First-principles data

1. boron nitride (Fmm2, no. 42), +5.4% shear strain between [001] and [010]: r²SCAN+rVV10 energy relative to the unstrained cell -0.308 meV/atom, shear stress -0.193 GPa
2. AuSb (I4/mmm, no. 139): vdW-DF3-opt2 volume 23.4 Å³/atom
3. MgAuPd₂ (P4/mmm, no. 123): HSE calculated band gap 0.00 eV
4. ordered Ba₀.₅Sr₀.₂₅Ca₀.₂₅ (P4mm, no. 99): GGA-PBEsol energy of formation 0.02 eV/atom
5. trirutile zinc tantalate: r²SCAN calculated smallest direct gap 3.452 eV; vs measured: ZnTa2O6 (Pbcn): band gap 4.36 eV
6. NaGaSTe (Cc, no. 9): HSE mean electron mass 0.26 m_e
7. Sc₄BiTe₄ (C2/m, no. 12): PET-MAD-S 1.6 (machine-learned potential) bulk modulus 43 GPa
8. ordered In₀.₇₅Ga₀.₂₅P₀.₇₅As₀.₂₅ (Cm, no. 8): MACE-MPA-0 (machine-learned potential) lowest optical phonon at the zone centre (negative if imaginary) 55.20 cm⁻¹